- CO* on Al/Cu-terminated θ-CuAl₂(101), supercell area of 1.41 nm²: RPBE//rev-vdW-DF2 (remark: not checked against measurements; the surface itself rearranges; at best metastable in rev-vdW-DF2) integral adsorption energy per adsorbate at 14.9 nm⁻² (negative if bound) 0.04 eV
- tetragonal SrTiO₃, defect pair of a sodium atom occupying a strontium lattice site and a sodium atom occupying a strontium lattice site, charge -1, spin 1/2, about C1 symmetry, nucleus: O with 2 Ti at 1.90 to 1.98 Å and 2 Sr at 2.69 to 2.73 Å, 2.72 Å from the atom with the most spin, mean of 2 alike: r²SCAN on HSE06 geometries (remark: this charge is never the stable one; some of the distortion may be the host's own; the sign means little, as η is near 1) ¹⁷O CQ -1.21 MHz
- a single Hf adatom at a close-packed step of Mo(110): transition-state theory on RPBE with r²SCAN+rVV10's prefactor (remark: the same calculation in r2SCAN+rVV10 missed its lab check on barriers) rate constant k(25 °C) per path for hops along the step's lower edge 7300 s⁻¹, rate constant k(100 °C) per path for hops along the step's lower edge 350000 s⁻¹, rate constant k(250 °C) per path for hops along the step's lower edge 3e+07 s⁻¹, rate constant k(400 °C) per path for hops along the step's lower edge 3.4e+08 s⁻¹
- a-Ga-Zn-O (cation ratio Ga:Zn = 5:1), O atom (neighbours Ga at 1.87 Å (which has 5 O), Ga at 1.95 Å (6 O), Ga at 1.98 Å (5 O), Ga at 2.34 Å (4 O); 3.74 Å from the defect) at an O vacancy (charge 0; the missing O was bonded to 3 Ga; nearest metals Ga at 1.5 Å, Ga at 1.6 Å, Ga at 2.2 Å, Ga at 3.1 Å and Zn at 3.5 Å), broadened by 1 eV, energy scale aligned to the experimental peak of ZnO: r²SCAN with a full core hole (remark: such values missed their lab check; a learned potential made the glass) O K-edge absorption threshold (taken at a cross-section of 0.25 Mb) 532.81 eV, center of mass of the O K-edge XAS spectrum between 528 and 548 eV 539.14 eV, O K-edge XANES peak energy (peak 1 of 3) 534.7 eV, energy position of oxygen K-edge XANES peak 2 of 3 539.5 eV, photon energy at the 3rd of 3 O K-edge absorption maxima 545.8 eV